* rhombohedral lanthanum aluminate (space group R-3c), Co(Al) center, most stable configuration of each charge state: HSE06 hybrid DFT (remark: rough, as the host's stress is far from linear; not checked against measurements) charge-state -1 relaxation volume, Fermi level pinned to the valence band edge 9.2 Å^3, relaxation volume ΔV_rel of the -1 charge state, Fermi energy at the conduction band edge 10.7 Å^3
* the gas-phase ligand exchange Ga(CH3)3 + SiF4 → Ga(CH3)2F + SiF3CH3: transition-state theory with Eckart tunneling on ωB97M-V//ωB97X-D3(BJ) (remark: not checked against measurements) log10 rate constant (cm3 molecule-1 s-1, 100 °C, high-P limit) -24.6, log10 rate constant (cm3 molecule-1 s-1, 200 °C, high-P limit) -22.5, log10 rate constant (cm3 molecule-1 s-1, 300 °C, high-P limit) -21.0, log10 rate constant (cm3 molecule-1 s-1, 400 °C, high-P limit) -20.0
* Ce:ZrO2 in the antipolar Pbca phase, 12.5 cation% Ce, in-plane lattice fixed to the polar phase's (111) plane at +2% biaxial strain, most stable orientation of this phase, one Zr28Ce4O64 special quasirandom structure: DFT-LDA (remark: not checked against measurements) energy relative to the polar o-phase (Pca2_1) film 5.4 meV per formula unit
* O-substituted wurtzite AlN (anion-site fraction 6.25%) with compensating cation vacancies (cation-site fraction 2.08%), (0001) film at +2% biaxial strain, Al47N45O3 cell, lowest unconstrained path found for polarization reversal in 48 formula units: r²SCAN+rVV10 (remark: not checked against measurements) energy barrier to polarisation reversal, ΔE_b 75.0 meV per formula unit
* Ni2Al3 (space group P-3m1), free-standing wire, 0.59 nm across and running along [0001],, 10 atoms per unit cell, composition Al6Ni4: PBEsol on rescaled r²SCAN geometries (remark: this method missed its lab check on elements' work functions; counted from a Fermi level inside its gap) work function 4.36 eV
* clean (0001)-oriented α-Al2O3 slab, ligand transfer O* + COF2 → O-COF* + F*, which hands F to a top Al atom (originally bonded to 3 O), in-plane supercell area: 1.37 nm2: rev-vdW-DF2//r²SCAN+rVV10 (remark: not checked against measurements; a barrierless path may exist; a higher saddle may lie on the way; the saddle covers only a later part of the step) reaction barrier with respect to the adsorbed reactant 0.20 eV, relative energy of the transition state, with the separated reactants as zero -0.89 eV
* paratellurite (tellurium dioxide), Pt(Te) center, under the most favourable growth conditions for the dopant, Δμ_Pt = 0 eV and Δμ_Te = -0.97 eV relative to the elemental phases: r²SCAN with HSE06 band edges (remark: not converged with the cell's size; not checked against measurements) ΔE_f(q = -4) with the Fermi energy at the VBM 12.91 eV
* zinc-blende cadmium telluride, nearest-neighbor Na(Cd)–V(Cd) pair, most stable configuration of each charge state: DD-r²SCAN (remark: the pair may not be bound; not checked against measurements) charge-state -3 relaxation volume, Fermi level pinned to the valence band edge -19.3 Å^3, relaxation volume ΔV_rel of the -3 charge state, Fermi energy at the conduction band edge -59.6 Å^3, minimum dE_f/dε over defect orientations for biaxial tensile strain in the (001) plane, q = -3, E_F at the VBM 31 meV/%, maximum dE_f/dε over defect orientations for biaxial tensile strain in the (001) plane, q = -3, E_F at the VBM 37 meV/%, lowest slope of formation energy vs. tensile strain among defect orientations, uniaxial stress along [110], charge -3, Fermi level at the valence band maximum 14 meV/%, maximum strain derivative of the defect formation energy over orientations, uniaxial tension along [110], charge state -3, Fermi level at the VBM 19 meV/%